DFT results

Compound; Space group; Case; Theory; net spin moment [μB per atom]
VOCl; Pmmn; sheet, 1 layer; r2SCAN+D3(BJ); 0.7